HSE predicts that N substituting for O at the (110) twin boundary in monoclinic HfO2 (charge -1, one solute atom per 1.15 nm²) (remark: not checked against measurements; no finite-size charge correction) has a segregation energy from a substitutional site in bulk HfO2 (negative if bound) (most stable site) of -0.05 eV.